Simulation summary

r2SCAN+rVV10 predicts that Fm-3m YSe(100) on Fm-3m Au(100) has a work per unit area to separate the interface into two free surfaces of 2.24 J/m^2, a shortest interfacial contact distance of 3.03 Å and a contact potential difference (CPD) of -2.59 eV.